First-principles data

| Crystal | Space group | Functional | Calculated energy gap [eV] |
|---|---|---|---|
| Ag3AsSe4 | I-42m, No. 121 | HSE06 hybrid DFT | 0.62 |
| KCuBr2F | P21/m, No. 11 | r2SCAN+rVV10 | 0.59 |
| ordered Hg0.5Zn0.5I | Cmme, No. 67 | HSE06 hybrid DFT | 2.57 |
| HfP2Se6 | R3, No. 146 | HSE06 hybrid DFT | 2.41 |